Simulation summary

According to SevenNet-l3i5 (machine-learned potential), a neutral aluminum vacancy defect (Vac_Al) (4-fold site) in Al3NiRh2TiHf2 (space group Amm2, No. 38) (vs. pure elements, 27 atoms/cell) has a defect formation energy of 2.09 eV.

According to r²SCAN+D3(BJ), a neutral selenium-on-platinum antisite (Se_Pt) (site 2 of 5) in Pt5S2Se3Te5 (space group P3m1, No. 156) (60-atom host supercell) has a density of states N(E) averaged over approximately EF ± 0.4 eV of 0.281 states/eV per atom.

According to HSE06, a (100)-oriented film of ZnRuBaP (≈8-Å-thick layer with the outermost Ru substituted by Fe, indices in the ordered crystal's lattice basis) has a density of states N(E) averaged over approximately EF ± 0.2 eV of 0.303 states/eV per atom, a spin polarization ratio near the Fermi energy of 10.34 % and a maximum site-projected spin moment of 2.533 μ_B.

At the BEEF-vdW level, NiIr2Mo3 (space group Amm2, No. 38) shows a theoretical band gap of 0.00 eV.

According to r²SCAN+D4, Al6Ga10PSe13S2 (space group P3m1, No. 156) (well-separated dopants) has an energy change ΔE on forming the pair from isolated defects of -0.133 eV.

At the vdW-DF2 level, Pt5Rh2Mo2 (space group C2/m, No. 12) shows a density of states N(E) averaged over approximately EF ± 0.2 eV of 0.876 states/eV per atom.

According to r²SCAN+rVV10, chlorine at the sulfur position (Cl_S) in Fe3Sr2O3S2 (space group Pbam, No. 55) (substitution level 1/8) (remark: doubtful: it includes the strain energy of another functional's geometry) has an energy of substitution of -0.11 eV.

At the MACE-MPA-0 (machine-learned potential) level, GaAlFe6B (space group P-6, No. 174) shows a ΔEf of -0.17 eV per atom.